DFT results

intermetallic Mn2Co3Al (Cmmm), ε_[001] = +0.5%, uniaxial
functional: PBEsol
lattice constant a: 3.945 Å
lattice constant b: 11.85 Å
lattice constant c: 2.856 Å
density: 7.805 g/cm³
mean distance to the nearest neighbour: 2.423 Å
shortest distance from Al to its first shell of neighbours: 2.435 Å

wolframite-type gallium orthotantalate (P2/c), (001)-plane biaxial strain: +2%
functional: MACE-MPA-0+D3(BJ) (machine-learned potential)
energy relative to the unstrained cell: 8.596 meV/atom
mean in-plane stress, positive in tension: 6.088 GPa

BiGa6P2Sb3 (P3m1)
functional: r²SCAN
reflectance at 589 nm: 39.29 %
refractive index at 589 nm: 4.248
extinction coefficient at 589 nm: 0.668
refractive index at 193 nm: 1.009
extinction coefficient at 193 nm: 2.494

Mg3SnZn3O7 (R3m)
functional: PBEsol
energy of formation: -1.89 eV/atom

tantalum niobium rhenium sulfide TaNb2ReS8 (P-6m2)
functional: MS1
remark: doubtful: it includes the strain energy of another functional's geometry
energy of formation: -0.81 eV/atom

C18H14N2S4 (P2_1/c), (100)-plane biaxial strain: +0.5%
functional: rVV10
remark: doubtful
hole mass (harmonic mean over directions): 4.404 m_e

rubidium yttrium oxide RbYO2 (P6_3/mmc), at 10 GPa
functional: LDA
theoretical smallest direct gap: 3.867 eV

BaClSbSr (R3m)
functional: r2SCAN+rVV10+SOC
energy of formation: -1.88 eV/atom

intermetallic VCd (P2_1/m)
functional: mBEEF
remark: doubtful
density of states within about 0.2 eV of the Fermi level: 0.684 states/eV per atom
mean Fermi velocity: 3.689 10⁵ m/s

BiAlCl6 (R-3)
functional: HSE06
remark: doubtful: it includes the strain energy of another functional's geometry
energy of formation: -1.23 eV/atom

GeSi8Sn3 (Cm), ε_[001] = -2.25%, uniaxial
functional: PBEsol
volume: 24.8 Å³/atom

Ta2Co2Ag (P4/mbm)
functional: HSE06
bulk modulus: 214 GPa